| crystal | symmetry | system | method | distance of the indium atom from its nominal lattice position [Å] |
|---|---|---|---|---|
| BN | F$\bar{4}$3m | In$_{\mathrm{B}}$, neutral charge state | r²SCAN | 0.00 |
| wurtzite AlN | P6$_3$mc | In$_{\mathrm{Al}}$, neutral charge state | r²SCAN | 0.00 |